{"compound": "Hf1 S2 Se2 Zr1", "space_group": "P-3m1, trigonal", "system": "+3% uniaxial strain along [1-100]", "method": "PBE+D3(BJ)", "energy relative to the unstrained cell [meV/atom]": 7.460, "uniaxial stress, positive in tension [GPa]": 3.490}
{"compound": "NaBiO2", "space_group": "C2/c", "system": "-0.75% uniaxial strain along [001]", "method": "MACE-MPA-0 (machine-learned potential)", "energy relative to the unstrained cell [meV/atom]": 0.305, "uniaxial stress, positive in tension [GPa]": -0.825}
{"compound": "Hf1 O6 Pb2 Ti1", "space_group": "Pmm2, orthorhombic", "system": "-0.5% biaxial strain in the (100) plane", "method": "DFT (PBEsol)", "energy relative to the unstrained cell [meV/atom]": 0.636, "mean in-plane stress, positive in tension [GPa]": -1.222}
{"compound": "S1 Se1 Sn2", "space_group": "R-3m, rhombohedral", "system": "-0.5% biaxial strain in the (11-20) plane", "method": "LAK", "energy relative to the unstrained cell [meV/atom]": 0.397, "mean in-plane stress, positive in tension [GPa]": -0.463}
{"compound": "InGa3AlSb5", "space_group": "Imm2", "system": "+2.4% biaxial strain in the (001) plane", "method": "PBE+D4", "remark": "doubtful", "energy relative to the unstrained cell [meV/atom]": 7.281}
{"compound": "Ge2 Hf1 Nb1 O8", "space_group": "C222, orthorhombic", "system": "+1.2% uniaxial strain along [010]", "method": "PET-OMat-S (machine-learned potential)", "energy relative to the unstrained cell [meV/atom]": 0.898, "uniaxial stress, positive in tension [GPa]": 1.839}
{"compound": "Hg2 O7 Pt2", "space_group": "Fd-3m, cubic", "system": "+1% uniaxial strain along [001]", "method": "PET-OMAD-S (machine-learned potential)", "energy relative to the unstrained cell [meV/atom]": 0.692, "uniaxial stress, positive in tension [GPa]": 1.882}
{"compound": "FeVO3", "space_group": "R3c", "system": "+3% biaxial strain in the (0001) plane, other dimensions held", "method": "r2SCAN meta-GGA", "remark": "doubtful", "energy relative to the unstrained cell [meV/atom]": 25.79}